Within PBE+D3(BJ)-ATM, B1 KCl(110) (20.3 Å film) is found to have an ionization energy of 5.80 eV. When KCl (Fm-3m) is measured, the ionisation energy is 8.72 eV (photoelectric threshold).
ordered Ga<sub>0.5</sub>Al<sub>0.5</sub>N(11-20) in P3m1 (4.7 Å film) was studied in HSE06@PBE, where its ionization energy equals 6.33 eV.
A two-dimensional structure of ordered WS<sub>1.5</sub>Se<sub>0.5</sub> in Cm (3 layers) was studied in DFT-r2SCAN (remark: doubtful), where its ionization energy equals 4.63 eV.
Within LAK, Cl2 I1 Li3(100) in I4/mmm (9.7 Å film) (remark: doubtful: the cell's symmetry or starting geometry may have kept it from a lower structure) is found to have an ionization energy of 5.17 eV.
Within PBE0@PBE, monoclinic In<sub>2</sub>Ge<sub>2</sub>O<sub>7</sub>(110) (10.5 Å film) is found to have an ionization energy of 9.20 eV.
antifluorite K<sub>2</sub>S(111) (17.2 Å film) was studied in DFT-PBE, where its ionization energy equals 3.20 eV.
A two-dimensional structure of Ca1 Cd1 I4 in P2/m (4 layers) was studied in r²SCAN+rVV10, where its ionization energy equals 6.80 eV.
A two-dimensional structure of I2 Pb1 in Cmce (2 layers) was studied in HSE06@PBE, where its ionization energy equals 6.66 eV.